DFT results

a-InGaZnO₄ (cooling rate 3 K/ps), Zn atom (with a share of the trapped electrons; neighbours O at 1.92, 2.09 and 2.11 Å; nearest metal Ga at 2.44 Å; 1.77 Å from the defect) at an O vacancy (charge 0; the missing O was bonded to 1 Ga and 2 Zn; nearest metals Ga at 1.4 Å, Zn at 1.8 Å, Zn at 1.9 Å, Ga at 2.9 Å and Ga at 3.0 Å); LAK ΔSCF on r²SCAN geometries (remark: not checked against measurements; a learned potential made the glass); Zn 2p XPS binding energy shift vs. the mean over Zn atoms in the defect-free film 0.00 eV